Formula	Symmetry	System	Functional	Remark	Result
gas-phase reaction BCl2(NEt2) → BHCl2 + EtN=CHMe	-	-	transition-state theory on r2SCAN-D4//PBE0-D3(BJ)	not checked against measurements	log10 of the high-pressure-limit unimolecular rate constant k∞ in s⁻¹ at 200 °C -12.8; log10 of the high-pressure-limit unimolecular rate constant k∞ in s⁻¹ at 300 °C -8.2; log10 of the high-pressure-limit unimolecular rate constant k∞ in s⁻¹ at 400 °C -4.9
NH2 adsorbed on Ru(0001) precovered with 1.3 dmbd per nm²	-	1.59 nm² cell, dmbd: 2,3-dimethylbutadiene	rev-vdW-DF2	this method missed its lab check on clean surfaces; the clean surface's cell may differ in width	ΔE<sub>ads</sub> relative to the clean surface (positive = weaker adsorption) 0.14 eV
(001)-oriented TiO<sub>2</sub>/SnO<sub>2</sub> superlattice in the rutile structure	-	1 and 3 cation planes in turn, stress-free, space group Cmmm, the ideal rutile cell's axes a ≤ b	DFT (PBEsol)	not checked against measurements	cell length a 4.722 Å; unit cell parameter b 4.722 Å; unit-cell dimension c 3.153 Å; unit-cell volume per formula unit (V/Z) 35.16 Å³; maximum deviation of the cell angles from 90° 0.1 deg
ZrCl<sub>2</sub>Br⁻ + Br dissociation channel of electron attachment to an isolated ZrCl<sub>2</sub>Br<sub>2</sub> molecule	-	-	PBE0-D3(BJ)//ωB97X-D3(BJ)	not checked against measurements; a ground state's spin is unsure	0 K thermochemical limit for the reaction 2.87 eV
monolayer MoS2, with one top S in 16 missing	-	etch step Cl2(g) → Cl (held as an anion, near the surface but with no covalent bond to it) + Cl (on 3 Mo) (Cl2 breaking its Cl-Cl bond), 1.40 nm² surface cell	r2SCAN+rVV10	not checked against measurements	reaction energy ΔE<sub>r</sub> (product relative to isolated reactants) -2.43 eV
amorphous In-Ga-Zn oxide (In:Ga:Zn = 10:1:1)	-	O atom (bonded to 4 In; 2.72 Å from the defect) at an O vacancy holding one H (charge +1; as H on metal; the missing O was bonded to 3 In; nearest metals In at 2.1 Å, In at 2.3 Å, In at 2.4 Å, In at 2.9 Å and Zn at 3.2 Å)	LAK on r2SCAN geometries	such values missed their lab check; a learned potential made the glass	¹⁷O quadrupolar coupling constant C_Q 4.12 MHz
one chlorine atom adsorbed on the bare (001) face of β-phase Mo<sub>2</sub>N	-	-	rev-vdW-DF2	not checked against measurements	ΔE<sub>ads</sub> from the free atom (negative = exothermic) -4.147 eV
Ca-doped wurtzite ZnO with Ca on 16.7% of cation sites	-	cell and ions relaxed to zero stress, single Zn<sub>40</sub>Ca<sub>8</sub>O<sub>48</sub> SQS cell	r2SCAN meta-GGA	not checked against measurements	k<sub>t</sub>^2 15.0 %
N on O's site in amorphous In-Ga oxide (In:Ga = 1:2)	-	mean over 3 sites with 3 Ga around the replaced O	HSE06 hybrid DFT	a learned potential made the glass; not checked against measurements, and a related check on crystals missed	O vacancy filling energy relative to ½N<sub>2</sub> (q = 0 empty, q = -1 filled, E<sub>F</sub> at the CBM, negative if exothermic) -0.62 eV; O vacancy filling energy relative to ½N<sub>2</sub> (q = +2 empty, q = -1 filled, E<sub>F</sub> at the CBM, negative if exothermic) -0.46 eV
isolated neutral Ne–Cl atom pair	-	unrestricted formalism, lowest electronic state obtained	scalar-relativistic r2SCAN	-	total spin squared ⟨S²⟩ at an interatomic distance of 0.4 Å 1.46; total spin squared ⟨S²⟩ at an interatomic distance of 0.45 Å 0.75; total spin squared ⟨S²⟩ at an interatomic distance of 0.5 Å 0.76; total spin squared ⟨S²⟩ at an interatomic distance of 0.6 Å 0.76; total spin squared ⟨S²⟩ at an interatomic distance of 0.7 Å 0.76; total spin squared ⟨S²⟩ at an interatomic distance of 0.8 Å 0.76
gas-phase ligand exchange SiH3N(CH3)2 + Al(CH3)3 → SiH3CH3 + Al(N(CH3)2)(CH3)2	-	-	transition-state theory with Eckart tunneling on PW6B95-D3(BJ)//ωB97X-D3(BJ)	not checked against measurements; overstated, as the saddle lies below the reactants	common logarithm of the high-pressure limiting rate coefficient in cm³ molecule⁻¹ s⁻¹ at 100 °C -17.6; common logarithm of the high-pressure limiting rate coefficient in cm³ molecule⁻¹ s⁻¹ at 200 °C -17.3; common logarithm of the high-pressure limiting rate coefficient in cm³ molecule⁻¹ s⁻¹ at 300 °C -17.1; common logarithm of the high-pressure limiting rate coefficient in cm³ molecule⁻¹ s⁻¹ at 400 °C -16.8
amorphous In-Zn-O with In:Zn = 1:1	-	O atom (bonded to 1 In and 3 Zn; 2.84 Å from the defect) at an O vacancy holding one H (charge -1; as H on metal; the missing O was bonded to 1 In and 3 Zn; nearest metals Zn at 1.8 Å, Zn at 2.1 Å, In at 2.2 Å, Zn at 2.4 Å and Zn at 3.3 Å)	LAK on r2SCAN geometries	such values missed their lab check; a learned potential made the glass; it may ionize in a larger cell; metals trap two of the electrons, and in HSE06 such forms are almost never as stable as charge +1; the sign means little, as η is near 1	¹⁷O quadrupolar coupling constant C_Q -1.56 MHz
dissociation of Al(acac)Cl<sub>2</sub>* into Al(acac)Cl* and Cl* on Al/Ir-terminated IrAl(110)	-	acac: acetylacetonate	harmonic transition-state theory on RPBE//rev-vdW-DF2	-	base-10 logarithm of the per-site reverse rate constant in s⁻¹ at 300 °C and unit coverages 6.0; log10 of the reaction probability per gas-surface collision at 300 °C -16.2
α-GeSe	Pnma	Cl on Se's site, with the pure elements as reservoirs	r2SCAN+rVV10 with HSE06 band edges	not checked against measurements	formation energy ΔE<sub>f</sub> with the Fermi level at the center of the bandgap -0.15 eV; thermodynamically stable charge state at E<sub>F</sub> = E<sub>VBM</sub> + E<sub>g</sub>/2 1 e
amorphous InGaZnO4	-	O atom (of a hydroxyl; neighbours Zn at 1.99 Å (which has 4 O), In at 2.18 Å (6 O), Zn at 2.31 Å (5 O); H at 0.978 Å; 0.98 Å from the defect) at interstitial H (charge +1; as a hydroxyl; nearest metals Zn at 2.3 Å, In at 2.5 Å, Zn at 2.6 Å, Ga at 2.6 Å and Zn at 2.8 Å), 1 eV broadening, energy scale calibrated to ZnO's measured peak	r2SCAN with a full core hole	such values missed their lab check; a learned potential made the glass	oxygen K-edge XAS onset (0.25 Mb cross-section threshold) 533.25 eV; O K-edge absorption centroid position in the 528–548 eV window 539.52 eV; oxygen K-edge absorption peak energy (1st of 3 peaks) 535.9 eV; energy position of oxygen K-edge XANES peak 2 of 3 538.9 eV; position of the 3rd of 3 oxygen K-edge X-ray absorption peaks 546.3 eV
bare TiN(100) versus amorphous SiO2 with 4.1 OH per nm²	-	initial uptake of HfCl4 after the inhibitor 3-hexyne (100 Pa; a full layer wherever it stays), precursor at 10 Pa	transition-state theory on rev-vdW-DF2//r2SCAN+rVV10 (no better than guessing on published processes)	this method missed its lab check on sticking probabilities; first steps on ideal surfaces, not a film's selectivity; one patch of a glass that a learned potential made; the slab has a lower form; this approach missed its lab check on selectivity; uptake on TiN(100) may be too low	log₁₀ of the uptake-rate ratio of TiN(100) to SiO<sub>2</sub> at 150 °C 0.1; log₁₀ of the uptake-rate ratio of TiN(100) to SiO<sub>2</sub> at 250 °C 0.4
diamond cubic Si	Fd-3m	Se on Si's site next to interstitial O, charge 0, Cs symmetry, local vibrational mode: the highest of 2, an asymmetric Si-O-Si stretch	PBEsol at r2SCAN's lattice	-	ω<sub>harm</sub> (64-site cell, 1 k-point) 1064 cm-1
gas-phase dissociation Ga(allyl)Me2⁺ → Ga(allyl)Me⁺ + CH3	-	-	ωB97M-V//ωB97X-D3(BJ)	not checked against measurements	D(0 K) 1.55 eV
atomic Ni adsorbed on Ni-terminated δ-Ni2Si(100) (axes b < a < c)	-	-	RPBE//rev-vdW-DF2	the same calculation in rev-vdW-DF2 missed its lab check	formation energy referenced to solid Ni -0.08 eV
the aqueous cleavage of the Ti-N bond of Ti(OH)3-NHTi(OH)3 (a cluster model of the oxidised surface of a nitride of Ti) by HF2⁻	-	3 further explicit waters, etchant at 1 mol/L, a path on which the metal first binds the new group	ωB97M-V/SMD//B3LYP-D4	this method missed its lab check; includes the metal's uptake of water; the metal may hold too few waters; forms with a further bridge, which can be much lower, were left out	electronic complexation energy (reactant complex minus separated reactants) -73.2 kJ mol⁻¹; ΔE<sub>elec</sub> of TS1 (Ti-F formation) vs. separated reactants -63.5 kJ mol⁻¹; relative electronic energy of IM1 with the bond uncleaved and a new non-water group on the metal center (separated reactants as zero) -130.8 kJ mol⁻¹; relative electronic energy of TS2 (Ti–F bond forming, separated reactants = 0) -115.4 kJ mol⁻¹; electronic energy of the second intermediate (bond intact, new non-water ligand on the metal) relative to separated reactants -170.2 kJ mol⁻¹; ΔE(TS3, Ti–N cleavage) relative to isolated reactants -120.4 kJ mol⁻¹
amorphous In-Zn-O with In:Zn = 1:3	-	Zn atom (bonded to 4 O; 2.87 Å from the defect) at interstitial H (charge -1; as H on metal; nearest metals Zn at 1.7 Å, Zn at 1.8 Å, In at 2.7 Å, Zn at 2.7 Å and Zn at 2.9 Å)	LAK on r2SCAN geometries	such values missed their lab check; a learned potential made the glass; usually not the lowest form at this charge; the sign means little, as η is near 1	C_Q(⁶⁷Zn) -15.8 MHz
gaseous SiF2Br⁺	-	singlet, cation of: bromodifluorosilyl radical	ωB97X-D3(BJ)	-	Hirshfeld partial charge on silicon 0.88 e; q<sub>Hirshfeld</sub> per F atom -0.08 e; Hirshfeld partial charge on bromine 0.27 e
reaction HCHO* → CH2* + O* on Si-terminated ZrSi2(021) (axes c < a < b)	-	-	harmonic transition-state theory on RPBE//rev-vdW-DF2	-	log10 of the forward rate constant in s⁻¹ at 200 °C 4.4; log10 of the forward rate constant in s⁻¹ at 300 °C 5.9; log10 of the forward rate constant in s⁻¹ at 400 °C 7.0; base-10 logarithm of the per-site reverse rate constant in s⁻¹ at 300 °C and unit coverages -6.0; log10 of the reaction probability per gas-surface collision at 300 °C -1.0
an isolated pair of neutral O and W atoms	-	lowest electronic state found, relative to the separate atoms	scalar-relativistic CCSD(T)	not checked against measurements	interaction energy at a separation of 0.6 Å 469.6 eV; interaction energy at a separation of 0.7 Å 259.1 eV
nickel monoaluminide	Pm-3m	isolated [111] wire in vacuum, 1.27 nm in diameter,, 54 atoms per unit cell, composition Al<sub>27</sub>Ni<sub>27</sub>	PBEsol on rescaled r2SCAN geometries	this method missed its lab check on elements' work functions	workfunction ϕ 4.73 eV
aqueous [Ni(C<sub>4</sub>H<sub>13</sub>N<sub>3</sub>)(H<sub>2</sub>O)<sub>3</sub>]²⁺ ion	-	octahedral, triplet, ligand bound by 3 amine N; ligand, in any protonation state: diethylenetriamine	ωB97M-V/SMD//B3LYP-D4 with no outer waters	-	highest occupied molecular orbital (HOMO) energy -9.515 eV; LUMO level (possibly a diffuse orbital) 0.566 eV; solvation free energy (continuum model) -808.6 kJ mol⁻¹; dipole moment in the center-of-mass frame 1.90 D
OH-terminated α-quartz SiO<sub>2</sub>(0001) (9.7 geminal silanols/nm²)	-	etch step (*O)2Si(OH)2 + HF(g) + H2O(g) → (*O)SiF(OH)2 + *OH + H2O(g) (HF breaking the Si-O back bond, with H2O as the proton's relay), 1.44 nm² surface cell	rev-vdW-DF2//r2SCAN+rVV10	not checked against measurements; a better way to the gas may need less	desorption energy of the volatile product 0.59 eV
amorphous Ru<sub>72</sub>B<sub>28</sub> with one added Rh atom	-	starting positions at the largest voids, after relaxation, mean over sites	PBEsol on r2SCAN geometries	not checked against measurements; a learned potential made the glass; other atoms move most in some hops	solution energy at the saddle point of the lowest-barrier hop, relative to bulk Rh 2.38 eV
amorphous In-Ga-Zn oxide (In:Ga:Zn = 4:2:3)	-	O atom (bonded to 1 Ga and 3 Zn at 1.90 to 2.09 Å), defect-free, quenched sample 6	r2SCAN with semicore states	such values missed their lab check; a learned potential made the glass; the sign means little, as η is near 1	¹⁷O quadrupolar coupling constant C_Q -2.20 MHz
amorphous indium gallium zinc oxide with an atomic ratio of In:Ga:Zn = 1:3:6	-	Zn atom (bonded to 4 O; 3.02 Å from the defect) at interstitial H (charge -1; as H on metal; nearest metals Zn at 1.6 Å, Zn at 1.7 Å, Zn at 2.7 Å, Zn at 3.0 Å and Zn at 3.0 Å)	r2SCAN meta-GGA	such values missed their lab check; a learned potential made the glass; usually not the lowest form at this charge; the sign means little, as η is near 1	C_Q(⁶⁷Zn) -26.8 MHz; asymmetry parameter of the nuclear quadrupole interaction 0.94
Ga-doped wurtzite Al<sub>0.67</sub>Sc<sub>0.33</sub>N with Ga on 16.7% of cation sites	-	(0001) film, ε<sub>xx</sub> = ε<sub>yy</sub> = +1%, single SQS cell (Al<sub>24</sub>Sc<sub>16</sub>Ga<sub>8</sub>N<sub>48</sub>), single ferroelectric domain	DFT (PBEsol)	the same calculation in r2SCAN+rVV10 missed its lab check	piezoelectric strain coefficient d<sub>33</sub>,f of a clamped thin film, normal to the film plane 16.45 pm/V
bare Cu2O(111)	-	ordered monolayer of the carboxylic acid C11H5F17O2 (R-COOH → RCOO* + H*, R = 1H,1H,2H,2H-perfluorodecyl, H* on a surface anion), 2.15 molecules per nm², 2 per cell	BEEF-vdW on rev-vdW-DF2 geometries	this kind of calculation missed its lab check; such changes were mostly too negative; a non-stoichiometric surface may be more stable; protons moved, so the layer isn't quite the equation's product; includes a rearrangement of the surface	work function shift ΔΦ on coating (vacuum-level step, excluding band bending) 0.10 eV